First-principles data

* Cs$_{2}$KMnF$_{6}$ in #139: r²SCAN+U magnetic moment 0.40 μB/atom
* Ba$_{12}$InSi$_{5}$ in #71: DFT (r2SCAN) magnetic moment 0.05 μB/atom
* Cr$_{2}$AlC in #160: DFT (r2SCAN) magnetic moment 0.00 μB/atom
* La$_{11}$Zn$_{4}$In$_{9}$ in #65: DFT (r2SCAN) magnetic moment 0.08 μB/atom
* RbCa2PuCl8 in P2/m: r²SCAN+U magnetic moment 0.42 μB/atom
* Cs$_{2}$YbCuCl$_{6}$ in #225: r²SCAN+rVV10 magnetic moment 0.10 μB/atom
* KLiAgF6 in C2: DFT (r2SCAN) magnetic moment 0.11 μB/atom
* AgCuPtO$_{4}$ in #74: r²SCAN+U magnetic moment 0.00 μB/atom
* TiNiIn$_{5}$ in #123: DFT (r2SCAN) magnetic moment 0.00 μB/atom
* m = 8 monophosphate tungsten bronze W$_{4}$O$_{10}$(PO$_{4}$): r²SCAN+U magnetic moment 0.05 μB/atom
* Hf$_{5}$Mn$_{4}$Rh in #123: DFT (r2SCAN) magnetic moment 0.00 μB/atom
* Na$_{2}$ZnMnO$_{4}$ in #10: r²SCAN+U magnetic moment 0.00 μB/atom
* K$_{2}$CePu$_{2}$S$_{6}$ in #12: r²SCAN+rVV10 magnetic moment 0.91 μB/atom
* Cu$_{8}$O$_{7}$ in #8: DFT (r2SCAN) magnetic moment 0.00 μB/atom
* VPd$_{2}$Cu$_{2}$ in #12: DFT (r2SCAN) magnetic moment 0.00 μB/atom
* Rb2FeSe2 in Ibam: r²SCAN+rVV10 magnetic moment 0.00 μB/atom
* Na$_{5}$Li$_{4}$Ti$_{5}$O$_{14}$ in #1: r²SCAN+U magnetic moment 0.04 μB/atom
* La$_{12}$Co$_{5}$Pt in #12: r²SCAN+rVV10 magnetic moment 0.07 μB/atom
* ScMg in #129: DFT (r2SCAN) magnetic moment 0.24 μB/atom
* HfCo4Cu in F-43m: DFT (r2SCAN) magnetic moment 0.97 μB/atom
* Fe3Ni2N in P4132: DFT (r2SCAN) magnetic moment 1.57 μB/atom
* Gd$_{3}$Mg$_{3}$HgIn$_{2}$ in #189: DFT (r2SCAN) magnetic moment 0.00 μB/atom
* BaCrF5 in P212121: r²SCAN+U magnetic moment 0.00 μB/atom
* GdPo in #187: r²SCAN+rVV10 magnetic moment 3.98 μB/atom
* MnCoB3 in Cmcm: DFT (r2SCAN) magnetic moment 0.00 μB/atom
* Ru2Re(NH3)10Cl10 in C2/m: r²SCAN+rVV10 magnetic moment 0.00 μB/atom
* Ti$_{2}$O$_{3}$ in #9: r²SCAN+U magnetic moment 0.00 μB/atom
* CrSn2F11 in Iba2: r²SCAN+U magnetic moment 0.21 μB/atom
* UI₃Cl in C2/m: r²SCAN+rVV10 magnetic moment 0.40 μB/atom
* Co2AlO4 in Imma: r²SCAN+U magnetic moment 0.00 μB/atom
* CuGa$_{2}$O$_{4}$ in #91: DFT (r2SCAN) magnetic moment 0.00 μB/atom
* Cs$_{2}$Pu$_{3}$Se$_{6}$ in #12: r²SCAN+rVV10 magnetic moment 0.00 μB/atom